Within r2SCAN+rVV10 shifted to the HSE06 gap, SrGaAlTe₄ [No. 125] is found to have a calculated onset above band gap of 0.83 eV, an onset of direct absorption at 10 per μm of 2.85 eV, a direct absorption at 589 nm of 0.31 per μm and an efficiency of an ideal solar cell 0.5 μm thick by direct absorption of 12.3 %.
SrLaCu4 [Pmmm] was studied in DFT-r2SCAN, where its electrons per atom (filled shells, La 5d) equals 2.4, its band centre from the Fermi level (filled shells, La 5d) equals -2.31 eV, its electrons per atom (filled shells, La 4f) equals 0.2, its band centre from the Fermi level (filled shells, La 4f) equals -1.94 eV, its electrons per atom (filled shells, Cu 3d) equals 9.8 and its band centre from the Fermi level (filled shells, Cu 3d) equals -3.10 eV.